Calculated properties

RbKZrF6 (space group P-31c, no. 163)
functional: HSE06 hybrid DFT
calculated smallest direct gap: 9.05 eV
calculated Eg (with SOC): 9.04 eV

Nb4Ga2CN (space group P-3m1, no. 164)
functional: r2SCAN meta-GGA
Nb–C nearest-neighbor distance: 2.17 angstrom
Nb–N nearest-neighbor distance: 2.21 angstrom
Nb–Ga nearest-neighbor distance: 2.81 angstrom

TaMn4Pt15 (space group P4/mmm, no. 123)
functional: r2SCAN meta-GGA
Bader volume averaged over Ta sites: 11.4 Å3
Bader volume averaged over Mn sites: 9.7 Å3
Bader volume averaged over Pt sites: 16.8 Å3

TiV3W4 (space group Pmmm, no. 47)
functional: r2SCAN meta-GGA
optical dielectric constant (real part, 633 nm): 0.97
imaginary permittivity ε″ at 633 nm: 24

CaCu3Pt4O12 (space group Im-3)
functional: r2SCAN meta-GGA
average spin moment ms per Cu site including the moments it induces: 1 Bohr magnetons

ZrPd3Zn2 (space group P-3m1, no. 164)
functional: r2SCAN meta-GGA
per-atom electron population of the occupied Zr(4d) states: 3.0
centroid of the occupied Zr 4d PDOS (EF = 0): -2.95 eV
per-atom electron population of the occupied Pd(4d) states: 9.4
centroid of the occupied Pd 4d PDOS (EF = 0): -3.54 eV
per-atom electron population of the occupied Zn(3d) states: 10
centroid of the occupied Zn 3d PDOS (EF = 0): -7.38 eV

Pd6CuZn (space group P4/mmm, no. 123)
functional: r2SCAN meta-GGA
optical dielectric constant (real part, 633 nm): -12
imaginary permittivity ε″ at 633 nm: 18

Y3MgCu2 (space group P4/mmm, no. 123)
functional: r2SCAN meta-GGA
L*: 78
CIELAB a*: -3
b*: 6
metric chroma C*ab: 7